r2SCAN predicts that Ru2Ge (Pnma) has a mean Bader charge (Ru) of -0.17 e and a mean Bader charge (Ge) of 0.34 e. r2SCAN gives GaAgGe2O6 (C2/c) a mean Bader charge (Ag) of 0.70 e, a mean Bader charge (Ga) of 2.00 e, a mean Bader charge (Ge) of 2.54 e and a mean Bader charge (O) of -1.29 e. r2SCAN gives Na3ZrV2Se6 (C2/m) a mean Bader charge (Na) of 0.85 e, a mean Bader charge (Zr) of 2.08 e, a mean Bader charge (V) of 1.36 e and a mean Bader charge (Se) of -1.23 e. r2SCAN gives NiBaP (P21/c) a mean Bader charge (Ba) of 1.25 e, a mean Bader charge (Ni) of -0.16 e and a mean Bader charge (P) of -1.09 e. r2SCAN predicts that Ti2Cr2AlC3 (P63/mmc) has a mean Bader charge (Ti) of 1.75 e, a mean Bader charge (Cr) of 0.77 e, a mean Bader charge (Al) of 0.09 e and a mean Bader charge (C) of -1.71 e. r2SCAN+rVV10 predicts that Ag3Tb2CsSe5 (Cmcm) has a mean Bader charge (Cs) of 0.79 e, a mean Bader charge (Ag) of 0.25 e, a mean Bader charge (Tb) of 1.87 e and a mean Bader charge (Se) of -1.06 e. r2SCAN gives Ga2Cu4Li3 (P-3m1) a mean Bader charge (Li) of 0.84 e, a mean Bader charge (Cu) of -0.50 e and a mean Bader charge (Ga) of -0.26 e. r2SCAN gives Zr4HfScSi4 (P4/m) a mean Bader charge (Sc) of 1.34 e, a mean Bader charge (Hf) of 0.89 e, a mean Bader charge (Zr) of 1.17 e and a mean Bader charge (Si) of -1.72 e. r2SCAN predicts that NbHfGe2Sb2 (P4mm) has a mean Bader charge (Hf) of 1.49 e, a mean Bader charge (Nb) of 1.00 e, a mean Bader charge (Ge) of -0.55 e and a mean Bader charge (Sb) of -0.70 e. r2SCAN gives Zn6ZrMg2 (P6/mmm) a mean Bader charge (Mg) of 1.56 e, a mean Bader charge (Zr) of 1.22 e and a mean Bader charge (Zn) of -0.72 e. r2SCAN+rVV10 predicts that La3N2Br3 (Cmcm) has a mean Bader charge (La) of 1.87 e, a mean Bader charge (N) of -1.67 e and a mean Bader charge (Br) of -0.75 e. r2SCAN gives Al3W2Ta4C3 (C2/c) a mean Bader charge (Ta) of 1.09 e, a mean Bader charge (W) of -0.01 e, a mean Bader charge (Al) of 0.39 e and a mean Bader charge (C) of -1.84 e.